{"compound": "indium gallium aluminum phosphide In₃Ga₂Al₂P₇", "space_group": "I4̄m2, #119", "system": "same cell size and shape as In₃Ga₂Al₂As₇", "method": "hybrid DFT (HSE06)", "computed minimum direct energy gap [eV]": 1.466}
{"compound": "intermetallic Co₅Ti", "space_group": "Amm2, #38", "method": "DFT (r2SCAN)", "remark": "doubtful", "cell volume per atom [Å3/atom]": 11.3}
{"compound": "Al2SiGeP2", "space_group": "Cm", "method": "AFQMC", "cohesive energy [eV per atom]": 4.281}
{"compound": "indium gallium antimonide In₅GaSb₆", "space_group": "P31m, #157", "method": "DFT (PBEsol)", "remark": "without LO-TO splitting", "ω_max(Γ) [cm-1]": 200}
{"compound": "rubidium potassium magnesium hydride RbKMgH₄", "space_group": "I4mm, #107", "system": "external pressure of 15 GPa", "method": "DFT-LDA", "computed minimum direct energy gap [eV]": 3.366}
{"compound": "Ru2RhNiAl4", "space_group": "Pmm2", "method": "HISS", "density of states within about 0.2 eV of the Fermi energy [states/eV per atom]": 0.142}
{"compound": "intermetallic Mg₃Cu₂Tl", "space_group": "P4/mmm, #123", "method": "DFT (PBEsol)", "B0 [GPa]": 54}
{"compound": "Ga₂Al₃P₃Bi₂", "space_group": "Imm2, #44", "method": "rSCAN", "computed electronic band gap [eV]": 0.52}
{"compound": "ordered Sn₀.₁₂₅Ge₀.₆₂₅Si₀.₂₅", "space_group": "Cmm2, #35", "method": "PET-OMat-S (machine-learned potential)", "remark": "without LO-TO splitting", "ω_max(Γ) [cm-1]": 363}
{"compound": "MgLi₂SnSe₃Te", "space_group": "Cm, #8", "method": "DFT (PBEsol)", "shear modulus (VRH average) [GPa]": 11.81, "VRH Young's modulus [GPa]": 31.55, "ν (Hill average)": 0.336, "polycrystalline P-wave velocity [km s⁻¹]": 3.428, "vt (polycrystal) [km s⁻¹]": 1.705}
{"compound": "indium tin antimonide InSn₂Sb", "space_group": "R3m, #160", "method": "DFT (PBEsol)", "enthalpy of formation [eV per atom]": 0.05}
{"compound": "ordered Cd₀.₈Zn₀.₂Te", "space_group": "I4̄m2, #119", "method": "hybrid DFT (HSE06)", "computed minimum direct energy gap [eV]": 1.604, "experimental value": "Cd0.8Zn0.2Te (alloy, F-43m): optical gap = 1.57 eV (300 K, transmission cut-on energy, optical transmission)"}
{"compound": "ordered Hf₁.₅Ti₀.₅Rh", "space_group": "P4mm, #99", "method": "DFT (r2SCAN)", "cell volume per atom [Å3/atom]": 17.8}
{"compound": "LaLu3O4F4", "space_group": "Imm2", "method": "DFT (r2SCAN)", "enthalpy of formation [eV per atom]": -3.78}
{"compound": "intermetallic MnAlSn", "space_group": "I4mm, #107", "method": "sX-LDA", "computed electronic band gap [eV]": 0.63}
{"compound": "gallium oxide Ga₂O₃", "space_group": "R3m, #160", "method": "DFT (r2SCAN)", "total energy with respect to the C2/m structure [meV/atom]": 86.55}
{"compound": "sodium lithium tin bromide NaLiSn₂Br₆", "space_group": "R3, #146", "method": "DFT-LDA", "electron band mass [m_e]": 0.81}
{"compound": "Al5N2P3", "space_group": "R3m", "method": "DFT (PBEsol)", "remark": "without LO-TO splitting", "ω_max(Γ) [cm-1]": 697}
{"compound": "B19 WIr", "space_group": "Pmma", "system": "-2.25% biaxial strain in the (010) plane, other dimensions held", "method": "DFT-LDA", "density of states within about 0.2 eV of the Fermi energy [states/eV per atom]": 0.584, "mean Fermi velocity ⟨vF⟩ [10⁵ m/s]": 6.090}
{"compound": "titanium palladium germanide TiPdGe", "space_group": "P6̄2m, #189", "method": "optB88-vdW", "density of states within about 0.2 eV of the Fermi energy [states/eV per atom]": 0.472}
{"compound": "tantalum ruthenium silicide TaRuSi", "space_group": "Cmcm, #63", "method": "AM05", "remark": "doubtful: it includes the strain energy of another functional's geometry", "enthalpy of formation [eV per atom]": -0.59}
{"compound": "nickel indium fluoride Ni₂InF₈", "space_group": "C2/m, #12", "method": "r²SCAN+rVV10", "remark": "not the ground state", "lowest ω_opt(Γ) (< 0 if imaginary) [cm-1]": 84.17}
{"compound": "intermetallic HfCu₄Au", "space_group": "F4̄3m, #216", "method": "hybrid DFT (HSE06)", "B0 [GPa]": 153}
{"compound": "CuPbAsO4", "space_group": "P-1", "method": "EV93", "computed electronic band gap [eV]": 2.18}
{"compound": "SO₃", "space_group": "P2₁/c, #14", "system": "ε_biax = +2.25% in the (001) plane", "method": "DFT-LDA", "computed electronic band gap [eV]": 5.57}
{"compound": "magnesium cadmium zinc oxide Mg₂CdZn₂O₅", "space_group": "R3̄m, #166", "system": "uniaxial [11̄00] strain of +1.5%, laterally clamped", "method": "PET-MAD-S 1.6 (machine-learned potential)", "E_strain [meV/atom]": 1.958, "longitudinal stress in uniaxial tension (+) or compression (−) [GPa]": 4.029}
{"compound": "intermetallic TiTaCu", "space_group": "P4/nmm, #129", "method": "DFT (PBEsol)", "resistivity ρ at 300 K [μΩ·cm]": 23.1}
{"compound": "GaAlB₂N₄", "space_group": "Pm, #6", "method": "PET-OMAD-S (machine-learned potential)", "Debye temperature (elastic) [K]": 1018}
{"compound": "potassium lithium magnesium oxide KLiMgO₂", "space_group": "C2/m, #12", "method": "DFT (PBEsol)", "enthalpy of formation [eV per atom]": -1.97}
{"compound": "GaAlInB₂N₅", "space_group": "Cm, #8", "method": "DFT (r2SCAN)", "low-frequency dielectric constant": 17.6}
{"compound": "Sn₂PtS₄Se₂", "space_group": "C2/m, #12", "method": "HSE06+D3(BJ)", "computed minimum direct energy gap [eV]": 1.916}
{"compound": "Zn₂Si₂P₂SbAs", "space_group": "P1, #1", "method": "DFT (r2SCAN)", "enthalpy of formation [eV per atom]": -0.24}